Computed values

compound	symmetry	theory	density of states within about 0.2 eV of the Fermi level [states/eV per atom]	mean Fermi velocity [10⁵ m/s]
copper(II) sulphide	P4_2/mmc	r²SCAN	0.386	6.288